## CdTe [F-43m, cubic], in tension along [221], other stresses relaxed
DFT-r2SCAN results
separation of the cadmium–tellurium neighbours most extended by the load at 12.5% applied tensile strain: 2.982 Å
separation of the cadmium–tellurium neighbours most extended by the load at 15% applied tensile strain: 3.022 Å
separation of the cadmium–tellurium neighbours most extended by the load at 17.5% applied tensile strain: 3.064 Å
separation of the cadmium–tellurium neighbours most extended by the load at 20% applied tensile strain: 3.097 Å
separation of the cadmium–tellurium neighbours most extended by the load at 22.5% applied tensile strain: 3.142 Å
separation of the cadmium–tellurium neighbours most extended by the load at 25% applied tensile strain: 3.184 Å